First-principles data

Crystal; Space group; Theory; Magnetic anisotropy energy density [MJ/m³]; MAE [meV per magnetic atom]
Sn2V6C; P-62m; r2SCAN with spin–orbit coupling; 0.20; 0.028